At the r2SCAN+D3(BJ) level, a nanosheet of ordered In₀.₅Ga₀.₅Se₀.₅Te₀.₅ (space group #160) (3L) (remark: doubtful) shows an effective mass of electrons of 0.16 m_e.

At the SevenNet-0 (machine-learned potential) level, LaY₅Nb₂O₁₄ (space group #12) (remark: doubtful: the cell and its end members may not have kept one structure) shows a mixing energy relative to La₃NbO₇ and Y₃NbO₇ in the Cmcm structure of -14.33 meV atom⁻¹.

At the DFT-PBEsol level, the (110) facet of cubic LuH₂ (3.5 Å thick) shows a surface formation energy of 1.32 J/m2.

According to vdW-DF, a nanosheet of MoSeTe (space group #8) (2L) (remark: doubtful) has an ionization energy of 4.84 eV.

At the DFT-PBEsol level, Se substituting for P in Li2Fe2PAs (space group P4mm) (1 in 4) shows an average DOS within approximately ±0.4 eV of the Fermi level of 0.538 states/eV per atom, a M_tot per cell of 0.044 μ_B and a max. atomic spin moment m_s of 0.016 μ_B.

At the DFT (LDA) level, hexagonal NbSi₂ (remark: doubtful: it includes the strain energy of another functional's geometry) shows a heat of formation of -0.63 eV per atom. When it is measured, the formation enthalpy is -32.1 kcal/mol (298 K).

At the SevenNet-l3i5+D3(BJ) (machine-learned potential) level, a neutral O vacancy (VO) (site 4 of 4) in ordered Sn₀.₇₅Ge₀.₂₅O₂ (space group #47) (24-atom simulation cell, with respect to the elemental phases) shows an energy of formation of 4.35 eV.

According to r2SCAN+D3(BJ), a sheet of Bi2Sb2Se3Te3 (space group Cm) (1 layer) has a computed min. direct gap of 1.256 eV.

At the DFT-PBEsol level, Hf substituting for Ti in ZrTiN2 (space group R-3m) (25% Hf) shows an average DOS within approximately ±0.4 eV of the Fermi level of 0.371 states/eV per atom.

At the RPBE level, the (100) facet of Li₂GeO₃ (space group #36) (4.8 Å thick) shows an ionization energy of 5.92 eV.

According to MACE-MPA-0 (machine-learned potential), IrRhNiAl₃ (space group #99) has a mean atomic volume of 13.1 A^3/atom.

At the DFT-PBEsol level, the (101̄0) facet of AgRhO₂ (space group #194) (5.3 Å thick) shows a computed min. direct gap of 0.266 eV.